Simulation summary

We ran transition-state theory on rev-vdW-DF2//r²SCAN+rVV10 on (1-ethyl-1,4-cyclohexadiene)(ethylbenzene)ruthenium adsorbed on a full inhibitor layer of trimethoxy(propyl)silane (bound by Si(nPr)(OMe)3 + H* → SiC5H13O2* + CH4O; 2.8 per nm²), less one molecule per cell, on amorphous SiO2 with 4.1 OH per 100 Å² of surface (1.45 nm² of surface per supercell) (remark: not checked against measurements; one patch of a glass that a learned potential made; the slab has a lower form; with estimated vibrations) and found that its Arrhenius activation energy for molecular desorption (250 °C) is 0.78 eV, its log10 k_des (k_des in s⁻¹) for desorption of the intact molecule at 150 °C is 9.7, its log10 k_des (k_des in s⁻¹) for desorption of the intact molecule at 250 °C is 11.5 and its log10 k_des (k_des in s⁻¹) for desorption of the intact molecule at 350 °C is 12.7.

We ran transition-state theory on r²SCAN+rVV10 on MoO2Cl2 adsorbed on bare Ru(0001) (1.01 nm² cell) (remark: the adsorbed molecule has a nearly broken bond) and found that its Arrhenius activation energy for molecular desorption (250 °C) is 3.57 eV, its lg(A/s⁻¹) for desorption of the undissociated molecule, T = 250 °C is 17.8, its log10 k_des (k_des in s⁻¹) for desorption of the intact molecule at 150 °C is -24.7, its log10 k_des (k_des in s⁻¹) for desorption of the intact molecule at 250 °C is -16.5, its log10 k_des (k_des in s⁻¹) for desorption of the intact molecule at 350 °C is -11.0 and its log10 k_des (k_des in s⁻¹) for desorption of the intact molecule at 450 °C is -7.1.

When ZrCl4 adsorbed on amorphous HfO2 with 6.7 OH per 100 Å² of surface (1.19 nm² of surface per supercell) is calculated with transition-state theory on optB88-vdW//r²SCAN+rVV10 (remark: not checked against measurements; includes a surface proton's move; one patch of a glass that a learned potential made), the Arrhenius activation energy for molecular desorption (250 °C) is 2.33 eV, the log10 k_des (k_des in s⁻¹) for desorption of the intact molecule at 150 °C is -8.8, the log10 k_des (k_des in s⁻¹) for desorption of the intact molecule at 250 °C is -3.5, the log10 k_des (k_des in s⁻¹) for desorption of the intact molecule at 350 °C is 0.1 and the log10 k_des (k_des in s⁻¹) for desorption of the intact molecule at 450 °C is 2.6.

We ran transition-state theory on rev-vdW-DF2//r²SCAN+rVV10 on MoO2Cl2 adsorbed on a full inhibitor layer of acetylacetone (enol) (bound by Hacac → C5H7O2* + ½ H2; 3.4 per nm²), less one molecule per cell, on bare TiN(100) surface (1.78 nm² of surface per supercell) (remark: not checked against measurements; it binds more strongly between the inhibitors; the adsorbed precursor is ionized, so this holds only at about one per cell; with estimated vibrations) and found that its Arrhenius activation energy for molecular desorption (400 °C) is 0.72 eV, its log10 k_des (k_des in s⁻¹) for desorption of the intact molecule at 250 °C is 9.5, its log10 k_des (k_des in s⁻¹) for desorption of the intact molecule at 400 °C is 11.1 and its log10 k_des (k_des in s⁻¹) for desorption of the intact molecule at 550 °C is 12.0.

When MoCl5 adsorbed on a full inhibitor layer of trichloro(propyl)silane (bound by Si(nPr)Cl3 → SiC3H7* + 3 Cl*; 2.0 per nm²), less one molecule per cell, on clean Mo(110) (1.54 nm² of surface per supercell) is calculated with transition-state theory on rev-vdW-DF2//r²SCAN+rVV10 (remark: not checked against measurements; its electronic state is in doubt; the inhibitors move aside, over an unknown barrier; the reference layer relaxed to a lower form; with estimated vibrations), the Arrhenius activation energy for molecular desorption (400 °C) is 4.86 eV, the log10 k_des (k_des in s⁻¹) for desorption of the intact molecule at 250 °C is -28.8, the log10 k_des (k_des in s⁻¹) for desorption of the intact molecule at 400 °C is -18.3 and the log10 k_des (k_des in s⁻¹) for desorption of the intact molecule at 550 °C is -11.7.

We ran transition-state theory on rev-vdW-DF2//r²SCAN+rVV10 on aniline adsorbed on β-Si3N4(0001) with 6.0 × 10¹⁴ cm⁻² OH and 6.0 × 10¹⁴ cm⁻² NH (1.50 nm² of surface per supercell) (remark: not checked against measurements; the slab has a lower form) and found that its Arrhenius activation energy for molecular desorption (250 °C) is 0.58 eV, its log10 k_des (k_des in s⁻¹) for desorption of the intact molecule at 150 °C is 10.1, its log10 k_des (k_des in s⁻¹) for desorption of the intact molecule at 250 °C is 11.5, its log10 k_des (k_des in s⁻¹) for desorption of the intact molecule at 350 °C is 12.4 and its log10 k_des (k_des in s⁻¹) for desorption of the intact molecule at 450 °C is 13.0.

We ran transition-state theory on ωB97M-V//r²SCAN+rVV10 on MoO2Cl2 adsorbed on a full inhibitor layer of butyltrihydroxysilane (bound by Si(nBu)(OH)3 + OH* → SiC4H11O3* + H2O; 3.6 per nm²), less one molecule per cell, on amorphous Al2O3 with 7.2 OH per 100 Å² of surface (1.11 nm² of surface per supercell) (remark: not checked against measurements; one patch of a glass that a learned potential made; the reference layer relaxed to a lower form; the slab has a lower form; with estimated vibrations) and found that its Arrhenius activation energy for molecular desorption (400 °C) is 0.80 eV, its log10 k_des (k_des in s⁻¹) for desorption of the intact molecule at 250 °C is 9.6, its log10 k_des (k_des in s⁻¹) for desorption of the intact molecule at 400 °C is 11.3 and its log10 k_des (k_des in s⁻¹) for desorption of the intact molecule at 550 °C is 12.4.

When AlCl3 adsorbed on a full inhibitor layer of butanethiol (bound by BuSH → C4H9* + S* + ½ H2; 2.7 per nm²) on clean W(110) (1.48 nm² of surface per supercell) is calculated with transition-state theory on optB88-vdW//r²SCAN+rVV10 (remark: not checked against measurements; the inhibitors move aside, over an unknown barrier; with estimated vibrations), the Arrhenius activation energy for molecular desorption (250 °C) is 1.71 eV, the log10 k_des (k_des in s⁻¹) for desorption of the intact molecule at 150 °C is -3.6, the log10 k_des (k_des in s⁻¹) for desorption of the intact molecule at 250 °C is 0.3 and the log10 k_des (k_des in s⁻¹) for desorption of the intact molecule at 350 °C is 2.9.

We ran transition-state theory on r²SCAN+rVV10 on bis(ethylcyclopentadienyl)ruthenium adsorbed on a full inhibitor layer of ethanol (bound by EtOH + OH* → C2H5O* + H2O; 4.5 per nm²) on monoclinic ZrO2(-111), hydroxylated (4.5 bridging OH per nm²) (1.33 nm² of surface per supercell) (remark: not checked against measurements; with estimated vibrations) and found that its Arrhenius activation energy for molecular desorption (250 °C) is 0.62 eV, its lg(A/s⁻¹) for desorption of the undissociated molecule, T = 250 °C is 18.2, its log10 k_des (k_des in s⁻¹) for desorption of the intact molecule at 150 °C is 10.8 and its log10 k_des (k_des in s⁻¹) for desorption of the intact molecule at 250 °C is 12.2.

When tetrakis(dimethylamido)hafnium adsorbed on a full inhibitor layer of 3-hexyne (bound by hexyne → C6H9* + ½ H2; 2.7 per nm²), less one molecule per cell, on clean Cu(111) (1.48 nm² of surface per supercell) is calculated with transition-state theory on rev-vdW-DF2//r²SCAN+rVV10 (remark: not checked against measurements; with estimated vibrations), the Arrhenius activation energy for molecular desorption (250 °C) is 0.64 eV, the log10 k_des (k_des in s⁻¹) for desorption of the intact molecule at 150 °C is 11.5 and the log10 k_des (k_des in s⁻¹) for desorption of the intact molecule at 250 °C is 12.9.